Calculated properties

- V2PbSrO6 in I4mm, No. 107: r2SCAN+U atomic volume 12.9 Å³ per atom
- Al2HgS4 in Fd-3m, No. 227: r2SCAN+rVV10 magnetization M 0.00 μ_B/atom
- GdW2O8H in Pc, No. 7: r2SCAN+U formation energy -2.46 eV atom⁻¹
- Pd3Rb2S4 in Fmmm, No. 69: HSEsol calculated smallest direct gap 2.35 eV, mass density 4.69 g cm⁻³, E_hull (compound itself excluded from the hull) -68 meV/atom
- AuBF4 in Ccc2, No. 37: r²SCAN magnetization M 0.00 μ_B/atom
- In3Li7O8 in P-3m1, No. 164: HSE06 calculated smallest direct gap 4.13 eV
- Li2BaCaI6 in Amm2: r²SCAN E_hull (compound itself excluded from the hull) 46 meV/atom
- CaCuFe2O5 in Cmcm: r²SCAN calculated VBM–CBM gap 0.62 eV
- MnS·H2O in Pmmn: r2SCAN+rVV10 atomic volume 12.4 Å³ per atom
- TiLaGe in P4/nmm, No. 129: r²SCAN magnetization M 0.00 μ_B/atom
- PdK3O3 in Cmcm, No. 63: a learned potential, which relaxed it where DFT didn't volume after relaxation with a machine-learning potential only 19.25 Å³ per atom, E_form (relaxed and evaluated with an ML potential) -1.089 eV atom⁻¹, MLIP hull distance at the MLIP-optimized geometry 135 meV/atom
- tantalum diarsenide (TaAs2) in C2/m, No. 12: PBE mass density 10.00 g cm⁻³, E_hull (compound itself excluded from the hull) -108 meV/atom, cohesive energy (E_coh) 5.16 eV atom⁻¹, electronic DOS g(EF) 0.09 per eV per atom; vs expt.: density 10.34 g/cm³ (NbAs2 type, X-ray density, X-ray diffraction)
- orthorhombic perovskite ytterbium orthochromite, valence: 3, double counting: following, kelvin: 600: PBEsol+DMFT at 600 K with no 4f levels on trivalent Yb proportion of states on the magnetic ions at the poorer edge of the DMFT band gap, defined as 0 if the gap is absent or set by a broad band 77 %
- Ti2AgAl in P4/mmm: optB86b-vdW mass density 5.90 g cm⁻³, E_hull (compound itself excluded from the hull) 68 meV/atom, electronic DOS g(EF) 1.18 per eV per atom
- Ta4GdC5 in I4/m, No. 87: r²SCAN magnetization M 0.00 μ_B/atom
- VCuLi2O4 in Pmn2_1, No. 31: r²SCAN magnetization M 0.00 μ_B/atom
- mercury diiodide (HgI2) in Pmn2_1, No. 31: r2SCAN+D4 mass density 6.16 g cm⁻³, E_hull (compound itself excluded from the hull) 14 meV/atom; vs expt.: HgI2 (α, tetragonal, P42/nmc): density 6.4 g/cm³
- ScMg4Au3 in Pbam: r²SCAN atomic volume 18.9 Å³ per atom
- NaFeO5S in C2/c, No. 15: r²SCAN atomic volume 11.4 Å³ per atom
- CoNiLiF6 in P4_2nm, No. 102: r2SCAN+U fit to orders, Monte Carlo Néel temperature TN from a fit to the energies of magnetic orderings 95 K
- chromous fluoride (CrF2) in Im-3m, No. 229: r2SCAN+U magnetization M 0.00 μ_B/atom
- NaLiS in P213: r²SCAN atomic volume 20.4 Å³ per atom
- Ni2Y3BC4 in I4mm, No. 107, nonmagnetic calculation: r²SCAN rigidity modulus 81 GPa, Young's modulus 208 GPa
- Cs4FeS2I2 in Cmmm: r2SCAN+rVV10 magnetization M 0.00 μ_B/atom